First-principles data

NbMoPt4 (1 1 0) (Pmmm), 9.1 Å thick by WC -> average DOS within approximately ±0.2 eV of the Fermi level 0.827 states/eV per atom